Computed values

Compound  System  Method  Remark  Result
TaH(CH3)3Cl + H2 → TaH2(CH3)3 + HCl (gas-phase protonolysis)  -  r2SCAN-D4//ωB97X-D3(BJ)  the same calculation in ωB97M-V missed its lab check on transition metals' reaction enthalpies  ΔH of reaction at 298 K 175.1 kJ/mol
the reaction Si3H8* → SiH3SiH2SiH2* + H* on Si-terminated NbSi2(10-12) precovered with 13.7 Si per nm²  1.53 nm² cell  RPBE//rev-vdW-DF2  the layer has a lower arrangement that the search missed; the reactant is unbound in this method, so this means little  energy barrier for the surface reaction from the adsorbed initial state 0.78 eV
amorphous mixed oxide of indium, gallium and zinc in the atomic proportions 3:2:1  O atom (neighbours Ga at 1.91 Å (which has 5 O), In at 2.19 Å (6 O), In at 2.20 Å (5 O), In at 2.23 Å (5 O); 2.5 Å from the defect) at interstitial H (charge -1; as H on metal; nearest metals In at 1.8 Å, In at 2.2 Å, Zn at 2.8 Å, In at 3.2 Å and Ga at 3.4 Å)  HSE06 ΔSCF on r2SCAN geometries  not checked against measurements; a learned potential made the glass; usually not the lowest form at this charge; without the cell's charged background, about 0.2 eV higher per unit of positive charge  EB(O 1s) − ⟨EB(O 1s, defect-free film)⟩ -0.60 eV
interstitial hydrogen close to the interface between Al2SiO5 and GaN(0001)  3.3 Å from interface 2 into the amorphous Al2SiO5 layer, N-polar GaN(000-1) in contact with a-Al2SiO5, +1 charge state bonded to 1 O, -1 charge state bonded to 2 Al  HSE  one site in one model  net magnetic moment (spin only) in charge state -1 0.00 μ_B; length of the shortest bond formed by the H atom, with Al, charge state -1 1.624 Å; IAO partial charge on H (charge state -1) -0.28 e